CaGa₂ZrO₆ in R32 | DFT-PBEsol | electron band mass: 0.81 m_e
Li₅SbO in F4̄3m | PBE+D3(BJ) | electron band mass: 0.12 m_e
calcite (calcium carbonate), +1.6% biaxial strain in the (0001) plane | DFT-PBEsol | electron band mass: 1.69 m_e
B₆P₅N in Cm | DFT (r2SCAN) (remark: doubtful) | electron band mass: 0.38 m_e